DFT results

the Σ9 (114)[1-10] STGB in fcc Cu (54-site bicrystal supercell, smallest width 2.5 Å, 12 Å between boundaries, stretched along the boundary normal at 0 K with lateral dimensions fixed, 450 eV energy cutoff) was studied in RPBE (remark: not checked against measurements; a lower structure of the boundary may exist; the cell's two boundaries interact), where its last normal stress before it first gives way equals 7.3 GPa.